Relaxed structures from a DFT study of the gas-phase protolysis Ti(CH3O)3Br + CH3OH → Ti(CH3O)4 + HBr

They can include metastable forms and fragments. Learned potentials proposed many of the starting structures.

A free molecule (4 C, 12 H, 4 O and 1 Ti atoms, singlet), relaxed in ωB97X-D3(BJ):
21
pbc="F F F"
Ti 0.006 0 0.001
C 1.119 2.483 -1.278
H 0.869 2.053 -2.265
H 0.628 3.468 -1.191
H 2.211 2.634 -1.227
O 0.696 1.641 -0.237
C 0.12 -1.907 -2.323
H -0.764 -2.546 -2.49
H 0.537 -1.628 -3.306
H 0.88 -2.492 -1.774
O -0.243 -0.753 -1.61
C -2.381 1.154 1.421
H -1.901 2.147 1.363
H -2.611 0.937 2.478
H -3.331 1.188 0.859
O -1.543 0.156 0.897
C 1.14 -1.73 2.18
H 0.15 -1.71 2.67
H 1.878 -1.27 2.86
H 1.429 -2.783 2.017
O 1.113 -1.043 0.956

The reactants' complex (1 Br, 4 C, 13 H, 4 O and 1 Ti atoms, singlet), relaxed in ωB97X-D3(BJ):
23
pbc="F F F"
Ti -0.344 -0.219 0.381
Br -1.823 -0.561 2.337
C -2.815 1.381 -0.469
H -3.365 1.137 0.456
H -2.687 2.474 -0.536
H -3.4 1.038 -1.339
O -1.563 0.749 -0.454
C 1.153 2.313 0.126
H 0.269 2.664 -0.434
H 1.31 2.978 0.992
H 2.037 2.381 -0.533
O 0.981 0.988 0.566
C -0.363 -1.595 -2.231
H -1.125 -0.848 -2.514
H -0.779 -2.604 -2.393
H 0.515 -1.471 -2.889
O 0.015 -1.447 -0.884
C 2.333 -1.586 1.45
H 2.483 -1.775 0.38
H 2.769 -2.41 2.034
H 2.8 -0.626 1.719
O 0.916 -1.537 1.653
H 0.684 -1.424 2.584
